Computed values

Ba2CoLiN (P4/mmm), on the lattice of Ba2CoAgN by PET-OMat-S (machine-learned potential) -> bulk modulus 49 GPa
Cu2Se2TeZr (Imm2) by HSE (remark: doubtful: it includes the strain energy of another functional's geometry) -> formation energy -0.65 eV/atom
Sr-Au-Sn-Pb compound Sr3Au2Sn3Pb (P-1), P1 order with 0% unlike pairs by HSEsol (remark: doubtful: it includes the strain energy of another functional's geometry) -> energy relative to the Cm order with 33% unlike pairs -0.585 meV/atom
ordered FeCoSi0.25Ge0.75 (Pm) by HSE -> computed band gap 0.00 eV
barium calcium zinc phosphide BaCaZnP2 (Cmc21) by r²SCAN -> formation energy -1.15 eV/atom
alpha-krypton difluoride (I4/mmm), at 1 GPa by r²SCAN+rVV10 -> volume 16.5 Å³/atom
ordered RbO2I0.25Cl0.75 (Imm2), +2% uniaxial strain along [010] by HSE -> computed smallest direct gap 3.112 eV
La-Y-Co-Ga compound LaY2Co4Ga2 (C2/m) by PET-OMat-S (machine-learned potential) -> bulk modulus 92 GPa
Ta-Ni compound Ta3Ni4 (I4/mmm) by SevenNet-l3i5 (machine-learned potential) -> volume 13.9 Å³/atom
C10H8I2N2Pt (C2/c), at 2 GPa by r²SCAN+D3(BJ) (remark: doubtful) -> electron effective mass 2.51 m_e
zirconium iron nickel antimonide Zr4FeNiSb2 (Pm) by HSE -> volume 19.7 Å³/atom
Zr-Ni-Au compound Zr2NiAu3 (P4mm) by PBEsol+DMFT -> largest lasting moment of a d shell in the paramagnet 0.028 μB, largest instantaneous moment of a d shell 1.006 μB, mass enhancement of the quasiparticles 1.048